Relaxed structures from a DFT study of a free-standing (110) film of 9 cation layers cut from rock salt (Fm-3m) GaN; bare

They can include metastable forms, forms that only their symmetry keeps from distorting, and reference structures, such as a clean host or a free molecule. Many lattices were held, and may come from another functional. Learned potentials proposed many of the starting structures, and made any amorphous part.

A film (9 Ga and 9 N atoms), relaxed in r2SCAN+rVV10:
18
Lattice="2.9824 0 0 0 4.2178 0 0 0 27.3" pbc="T T F"
N 2.076 0.333 6.992
Ga 0.585 1.349 7.229
N 0.588 2.516 8.741
Ga 2.079 3.663 8.726
N 2.064 0.369 10.421
Ga 0.581 1.576 10.404
N 0.176 2.22 12.176
Ga 2.721 4.067 12.211
Ga 1.659 1.958 13.422
N 1.223 0.11 13.461
N 2.331 2.481 15.202
Ga 0.833 3.686 15.242
N 0.825 0.393 16.902
Ga 2.316 1.544 16.86
N 2.32 2.504 18.54
Ga 0.829 3.647 18.589
Ga 2.32 1.347 20.058
N 0.828 0.332 20.308

A film (9 Ga and 9 N atoms), relaxed in r2SCAN+rVV10 with its symmetry held:
18
Lattice="2.9824 0 0 0 4.2178 0 0 0 25.8" pbc="T T F"
N 1.491 0 7.023
Ga 1.491 2.109 7.025
Ga 0 0 8.322
N 0 2.109 8.384
N 1.491 0 9.941
Ga 1.491 2.109 9.954
Ga 0 0 11.391
N 0 2.109 11.403
N 1.491 0 12.9
Ga 1.491 2.109 12.9
Ga 0 0 14.409
N 0 2.109 14.397
Ga 1.491 2.109 15.846
N 1.491 0 15.859
N 0 2.109 17.416
Ga 0 0 17.478
N 1.491 0 18.777
Ga 1.491 2.109 18.775

A film (9 Ga and 9 N atoms), relaxed in r2SCAN+rVV10:
18
Lattice="2.9824 0 0 0 4.2178 0 0 0 25.7" pbc="T T F"
Ga 1.485 2.101 6.977
N 1.485 4.209 6.975
N 2.977 2.1 8.336
Ga 2.977 4.209 8.275
Ga 1.488 2.101 9.905
N 1.489 4.21 9.893
Ga 2.979 4.211 11.342
N 2.98 2.101 11.353
Ga 1.488 2.102 12.849
N 1.488 4.21 12.85
N 2.979 2.102 14.347
Ga 2.979 4.211 14.357
Ga 1.489 2.103 15.794
N 1.486 4.211 15.807
N 0.004 2.102 17.365
Ga 0.007 4.212 17.425
Ga 1.497 2.104 18.723
N 1.499 4.211 18.725
